DFT results

the oxygen vacancy near the interface between amorphous Al2O3 and ZnO(11-20) (0.5 Å into the ZnO from interface 1, total charge 0, reaction: the O vacancy + H2 → 2 H on its cations) was studied in r2SCAN+rVV10 (remark: one path at one site in one model; the H2 is bound to the site; not checked against measurements), where its forward energy barrier equals 0.71 eV, its barrier height for the reverse reaction equals 1.39 eV and its ΔE = E_final − E_initial equals -0.68 eV. Within r2SCAN meta-GGA, a Si dangling bond (backed by two Si and one Ge, a centre of the Pb family) near the interface of SiO2 on fully strained Si0.75Ge0.25(001) (a∥ = a_Si) (0.9 Å into the Si0.75Ge0.25 from interface 1, total charge 0, reaction: Si-Cl + H2O → Si-OH + HCl) (remark: one path at one site in one model; not checked against measurements) is found to have a forward energy barrier of 0.67 eV, a barrier height for the reverse reaction of 0.20 eV and a ΔE = E_final − E_initial of 0.48 eV. Within RPBE, a Ge dangling bond (backed by three Ge) near the interface of GeO2 on Ge(001) (0.9 Å into the Ge from interface 1, total charge 0, reaction: Ge-H + H′2 → Ge-H′ + HH′) (remark: one path at one site in one model; not checked against measurements) is found to have a forward energy barrier of 2.72 eV, a barrier height for the reverse reaction of 2.86 eV and a ΔE = E_final − E_initial of -0.13 eV. A Si dangling bond (backed by three Si, a centre of the Pb family) near the interface of Si4O5N2 on Si(001) (0.9 Å into the Si from interface 1, total charge 0, reaction: Si-H + H′2 → Si-H′ + HH′) was studied in RPBE (remark: one path at one site in one model; the same calculation in HSE06 missed its lab check), where its forward energy barrier equals 1.84 eV, its barrier height for the reverse reaction equals 1.82 eV and its ΔE = E_final − E_initial equals 0.02 eV. Within RPBE, vacant O site near the boundary between non-crystalline HfO2 and non-crystalline SiO2 (2.0 Å into the amorphous HfO2 from interface 1, total charge 0, reaction: among the atoms of the O vacancy + H2, a step that breaks Hf-H, Hf-O, Hf-H, Hf-O, Hf-O and Hf-H and forms Hf-O, Hf-H, Hf-O, Hf-O, Hf-O, Hf-O, Hf-H, Hf-H and O-Si) (remark: one path at one site in one model; a more direct path may be much lower; may include a change elsewhere in the stack; the start was held apart, and is no minimum; a doubtful saddle; no saddle lies above both ends; the start differs between HSE06 and r2SCAN; not checked against measurements) is found to have a forward energy barrier of 0.00 eV. a Ga dangling-bond centre with two As and one O neighbours near the interface of Al2O3 and cation-terminated In0.5Ga0.5As(001) (0.5 Å into the In0.5Ga0.5As from interface 2, the lower cation-terminated (001) face of In0.5Ga0.5As against Al2O3, total charge 0, reaction: Ga• + HCl → Ga-Cl + H) was studied in r2SCAN+rVV10 (remark: one path at one site in one model; the dangling bond's spin starts on another atom; the released atom ends up bonded, not free; not checked against measurements), where its forward energy barrier equals 0.06 eV. Within HSE06 hybrid DFT, a Si dangling bond (backed by two Ge and one Si) near the interface of HfO2/SiO2 on Si0.75Ge0.25(001) strained to Si (0.6 Å into the Si0.75Ge0.25 from interface 4, the lower (001) face of Si0.75Ge0.25 against SiO2, total charge 0, reaction: Si-F + H2O → Si-OH + HF) (remark: one path at one site in one model; not checked against measurements) is found to have a forward energy barrier of 1.64 eV, a barrier height for the reverse reaction of 1.34 eV and a ΔE = E_final − E_initial of 0.29 eV. normal O site near the interface of an amorphous HfO2 film on amorphous In2O3 (4.2 Å into the amorphous In2O3 from interface 2, total charge +1, reaction: O-H → H on another O, sought towards the channel's middle) was studied in r2SCAN meta-GGA (remark: one path at one site in one model; an end point may not be fully relaxed; may include a change elsewhere in the stack; the reactants have a lower arrangement; not checked against measurements), where its forward energy barrier equals 0.50 eV. Within r2SCAN meta-GGA, V_N defect in the interface region of Al2O3 on GaN(0001) (4.1 Å into the GaN from interface 1, the Ga face, (0001), of GaN against Al2O3, total charge +2, reaction: H in the N vacancy → the vacancy + H on a nearby anion) (remark: one path at one site in one model; not checked against measurements) is found to have a forward energy barrier of 2.27 eV. Within HSE06 hybrid DFT, a silicon dangling bond back-bonded to three silicon atoms near the interface of Al2O3 with Si(001) (0.9 Å into the Si from interface 1, the upper (001) face of Si against Al2O3, total charge 0, reaction: Si• + HF → Si-F + H) (remark: one path at one site in one model; the start was held apart, and is no minimum; the released atom ends up bonded, not free; more than one step, with one saddle converged; the path dips below its start; not checked against measurements) is found to have a forward energy barrier of 0.61 eV. Within HSE06 hybrid DFT, normal O site near the interface of an amorphous Al2O3 film on amorphous InGa3Zn2O8 (1.6 Å into the amorphous InGa3Zn2O8 from interface 2, total charge +1, reaction: O-H → H on another O, sought towards the channel's middle) (remark: one path at one site in one model; not checked against measurements) is found to have a forward energy barrier of 0.60 eV. Within HISS, an O vacancy near the interface of amorphous HfO2 on amorphous InGaZn4O7 (2.9 Å into the amorphous InGaZn4O7 from interface 2, total charge +2, reaction: H in the O vacancy + H on a nearby anion → the vacancy + H2) (remark: one path at one site in one model; the reactants have a lower arrangement; not checked against measurements) is found to have a forward energy barrier of 0.95 eV and a ΔE = E_final − E_initial of 0.82 eV. Within RPBE, V_O near the a-SiO2/a-InGaZnO4 interface, model 2 (5.4 Å into the amorphous SiO2 from interface 1, total charge 0, reaction: Si-Si + H2O → Si-OH + H-Si) (remark: one path at one site in one model; may include a change elsewhere in the stack; not checked against measurements) is found to have a forward energy barrier of 2.19 eV, a barrier height for the reverse reaction of 1.99 eV and a ΔE = E_final − E_initial of 0.19 eV. a trivalent silicon defect bonded to three oxygen atoms near the SiO2/Si(001) interface in model 2 (2.6 Å into the amorphous SiO2 from interface 1, total charge 0, reaction: Si-H + HF → Si-F + H2) was studied in RPBE (remark: one path at one site in one model; not checked against measurements), where its forward energy barrier equals 1.75 eV, its barrier height for the reverse reaction equals 2.71 eV and its ΔE = E_final − E_initial equals -0.96 eV. an N dangling bond (backed by two Si) near the interface of Si3N4 on Si(001) (1.6 Å into the amorphous Si3N4 from interface 2, total charge 0, reaction: N• + H2 → N-H + H) was studied in r2SCAN+rVV10 (remark: one path at one site in one model; the bonds that change differ from those named; the released atom ends up bonded, not free; a carrier stays in the bands, so the reacting atoms have another charge; not checked against measurements), where its forward energy barrier equals 0.20 eV, its barrier height for the reverse reaction equals 0.57 eV and its ΔE = E_final − E_initial equals -0.37 eV. Si DB with Si_2O backbonding near the interface of HfO2/SiO2/Si(001) (0.6 Å into the Si from interface 1, the upper (001) face of Si against SiO2, total charge 0, reaction: Si-H → bare Si + H on a nearby anion) was studied in HSE06 hybrid DFT (remark: one path at one site in one model; this method missed its lab check), where its forward energy barrier equals 3.28 eV. Within r2SCAN meta-GGA, an N vacancy near the interface of SiO2 on the polar faces of Al0.25Ga0.75N (1.3 Å into the Al0.25Ga0.75N from interface 1, the metal face, (0001), of Al0.25Ga0.75N against SiO2, total charge +1, reaction: the N vacancy + H2 → 2 H on its cations) (remark: one path at one site in one model; not checked against measurements) is found to have a forward energy barrier of 1.17 eV, a barrier height for the reverse reaction of 1.63 eV and a ΔE = E_final − E_initial of -0.46 eV. vacant O site near the boundary between non-crystalline Al2O3 and non-crystalline InGaZnO4 (1.4 Å into the amorphous Al2O3 from interface 2, total charge +1, reaction: H in the O vacancy → the vacancy + H on a nearby anion) was studied in r2SCAN meta-GGA (remark: one path at one site in one model; not checked against measurements), where its forward energy barrier equals 2.53 eV. Within r2SCAN meta-GGA, regular Zn-O bonding site near the all-amorphous interface of HfO2 on In3GaZn2O8 (0.9 Å into the amorphous HfO2 from interface 1, total charge 0, reaction: Zn-O + H2 → Zn-H + H-O) (remark: one path at one site in one model; the bonds that change differ from those named; not checked against measurements) is found to have a forward energy barrier of 1.07 eV, a barrier height for the reverse reaction of 0.86 eV and a ΔE = E_final − E_initial of 0.20 eV. normal O site near the interface of an amorphous Al2O3 film on amorphous In3GaZn2O8 (0.1 Å into the amorphous In3GaZn2O8 from interface 1, total charge +1, reaction: O-H → H on another O, sought towards the channel's middle) was studied in HSE06 hybrid DFT (remark: one path at one site in one model; not checked against measurements), where its forward energy barrier equals 0.43 eV, its barrier height for the reverse reaction equals 0.74 eV and its ΔE = E_final − E_initial equals -0.31 eV. Within RPBE, an N dangling bond bonded to three Ga, close to the interface of Si3N4 on polar GaN faces (0.9 Å into the GaN from interface 2, the N face, (000-1), of GaN against Si3N4, total charge 0, reaction: N• + H2 → N-H + H) (remark: one path at one site in one model; the released atom ends up bonded, not free; the start is hardly a minimum; no saddle lies above both ends; not checked against measurements) is found to have a forward energy barrier of 0.00 eV. Within HISS, an unsaturated bond on a Si atom bonded to three O atoms, close to the interface of SiO2 on Si0.5Ge0.5(001) strained to match Si (3.6 Å into the amorphous SiO2 from interface 2, total charge +1, reaction: Si-H + H on an anion → bare Si + H2) (remark: one path at one site in one model; the same calculation in HSE06 missed its lab check) is found to have a forward energy barrier of 0.87 eV, a barrier height for the reverse reaction of 0.43 eV and a ΔE = E_final − E_initial of 0.44 eV. Within HISS, a Si dangling bond backed by two C and one N near the nitrided SiO2/4H-SiC(11-20) interface (0.6 Å into the 4H-SiC from interface 1, total charge 0, reaction: Si-H → H in one of that atom's back bonds) (remark: one path at one site in one model; the bonds that change differ from those named; the same calculation in HSE06 missed its lab check) is found to have a forward energy barrier of 3.49 eV, a barrier height for the reverse reaction of 0.69 eV and a ΔE = E_final − E_initial of 2.80 eV. an O vacancy near the interface of HfO2 on Ge(001) (0.4 Å into the amorphous HfO2 from interface 1, the upper (001) face of Ge against HfO2, total charge +1, reaction: H in the O vacancy → the vacancy + H on a nearby anion) was studied in r2SCAN meta-GGA (remark: one path at one site in one model; may include a change elsewhere in the stack; not checked against measurements), where its forward energy barrier equals 0.68 eV, its barrier height for the reverse reaction equals 1.83 eV and its ΔE = E_final − E_initial equals -1.15 eV.